DFT results

Formula; Symmetry; System; Functional; Remark; Result
a-InGaZnO4 (low density, 5.53 g/cc); -; In atom (bonded to 5 O at 2.05 to 2.22 Å), no defects, quench #3; r²SCAN with semicore states; "such values missed their lab check, which had only other elements; a learned potential made the glass"; QCC C_Q for In-115 168 MHz
amorphous SiO2 with 1.4 free OH per nm²; -; etch step (*O)3Si(OH) + H2O(g) → (*O)2Si(OH)2 + *OH (H2O breaking the Si-O back bond, with a neighbouring group of the surface as the proton's relay), at the Si that starts bonded to O at 1.62, O at 1.64, O at 1.64 and O at 1.66 Å, whose 1.64 Å bond breaks, 1.45 nm² cell; HSE06-D3(BJ)//r²SCAN+rVV10; "one patch of a glass that a learned potential made; one site of one small amorphous model; the surface is metastable, as it has a lower form"; "calculated HOMO–LUMO gap of the thin slab before the step, including surface states 6.90 eV; pre-reaction highest occupied energy level of the slab with respect to vacuum -8.95 eV; energy of the lowest unoccupied state of the initial slab, referenced to vacuum -2.05 eV"
free pair of neutral copper and rhenium atoms; -; lowest-energy state found, with respect to the isolated atoms; scalar-relativistic Hartree-Fock; not checked against measurements; "interaction potential at an internuclear distance of 0.8 Å 421.8 eV; interaction potential at an internuclear distance of 0.9 Å 249.2 eV"
dissociation of adsorbed CCHCH2CCCH2CH2CHO into adsorbed CCHCH2CCCH2CH2CO and H on Ir(211); -; -; optB88-vdW//rev-vdW-DF2; the same calculation in rev-vdW-DF2 missed its lab check; intrinsic activation energy of the surface step, from the adsorbed reactant 0.50 eV
gaseous CoCp(CO)⁻; -; doublet, anion of: carbonyl(cyclopentadienyl)cobalt; ωB97X-D3(BJ); -; "Co partial atomic charge (Hirshfeld) -0.08 e; Hirshfeld charge on the Cp ligand -0.49 e; Hirshfeld charge on the CO ligand -0.42 e; Hirshfeld spin density on Co 1.31; sum of Hirshfeld atomic spin populations over the Cp ligand 0.03; Hirshfeld spin population of the CO ligand -0.34"
free pair of neutral helium and indium atoms; -; energetically most favorable electronic state identified; scalar-relativistic r²SCAN; -; "ε_HOMO(R = 2.2 Å) -3.04 eV; ε_HOMO(R = 2.4 Å) -3.03 eV; ε_HOMO(R = 2.6 Å) -3.04 eV; ε_HOMO(R = 2.8 Å) -3.04 eV"
(110) 180° domain wall in orthorhombic Pca21 HfO2; -; with the tetragonal pattern reversed and the polar layers in register; PBEsol; not checked against measurements; "areal energy density of the domain wall 165.7 mJ/m²; barrier for the whole domain wall to move one step, with oxygen crossing the cation plane 51.2 mJ/m²; ΔP_wall, oxygen crossing the cation plane 135.6 μC cm⁻²"
zircon-type HfSiO4; -; point defect B_{Si}, charge 0, spin 1/2, about Cs symmetry, nucleus: O with 1 B at 1.45 Å and 2 Hf at 2.14 to 2.22 Å, 2.5 Å from the atom with the most spin, mean of 2 alike; DD-PBE0 on HSE06 geometries; -; "a_iso(¹⁷O) -4.07 MHz; uniaxial hyperfine constant b of the oxygen-17 nucleus (A∥ = a + 2b) -7.26 MHz; ¹⁷O C_Q -4.06 MHz; spin density integrated over the atom's Voronoi cell 0.039 electrons"
amorphous ternary oxide containing gallium and zinc in a mole ratio of 5 to 1; -; "O atom (bonded to 2 Ga and 1 Zn; 3.96 Å from the defect) at interstitial H (charge -1; as a hydroxyl; nearest metals Zn at 2.4 Å, Ga at 2.4 Å, Ga at 2.9 Å, Ga at 3.1 Å and Ga at 3.6 Å)"; LAK on r²SCAN geometries; "such values missed their lab check; a learned potential made the glass; metals trap two of the electrons, and in HSE06 such forms are almost never as stable as charge +1; includes a lasting rearrangement of the glass"; ¹⁷O quadrupole coupling C_Q (eQV_zz/h) 4.67 MHz
amorphous InGaZnO_x (In/Ga/Zn molar ratio 2/1/2); -; "Zn atom (bonded to 4 O; 3.27 Å from the defect) at interstitial H (charge -1; as H on metal; nearest metals Zn at 1.6 Å, Zn at 1.7 Å, Ga at 2.8 Å, Zn at 3.3 Å and Ga at 3.3 Å)"; r²SCAN; "such values missed their lab check; a learned potential made the glass; usually not the lowest form at this charge"; "⁶⁷Zn NMR quadrupolar coupling parameter C_Q 25.4 MHz; quadrupolar asymmetry 0.50"
cubic BAs; F-43m; interstitial O, in the lowest form on its migration path; r²SCAN; not checked against measurements; relaxation volume in charge state 0 12.5 Å³
F on O's site in amorphous In-Ga-Zn oxide (In:Ga:Zn = 3:2:1); -; -; DD-PBE0; "a learned potential made the glass; not checked against measurements; some of its traps are shallow in r2SCAN, and may ionise in a larger cell"; standard deviation of the (+1/-1) charge transition level over sites 0.29 eV